CaHgSn2 (space group P4/mmm) was studied in PET-OMat-S (machine-learned potential), where its bulk modulus equals 41 GPa.